Simulation summary

| compound | case | functional | remark | log10 of the forward prefactor in s⁻¹ at 250 °C, with the adsorbed state as the initial state | lg(k/s⁻¹) for the reaction starting from the adsorbed state, 250 °C |
|---|---|---|---|---|---|
| clean TiN (100) facet | reaction [C7H8N]* + Ru(EtCp)2 → EtCp* + [C7H8N]Ru(EtCp) (Ru(EtCp)2 = bis(ethylcyclopentadienyl)ruthenium) at a full inhibitor layer of p-toluidine (bound by toluidine → C7H8N* + ½ H2; 5.6 per nm²), less one molecule per cell,, 1.78 nm² cell, gas at 10 Pa | transition-state theory on r2SCAN+rVV10 | not checked against measurements; a surface atom is drawn up, over an unknown barrier; an inhibitor lifts off the surface, over an unknown barrier; from a constrained structure, not a true saddle; its electronic state is in doubt; with estimated vibrations | 13.5 | -54.8 |